First-principles data

At the HSE06+D3(BJ) level, monoclinic Hf2Ti2SnS10 (hafnium titanium tin sulfide) [C2/m, no. 12] (+2.4% biaxial strain in the (100) plane, other dimensions held) shows a theoretical Eg^dir of 1.553 eV.
At the r2SCAN+SOC level, RbPbCl3 [I4/mcm] shows a theoretical Eg^dir of 1.753 eV.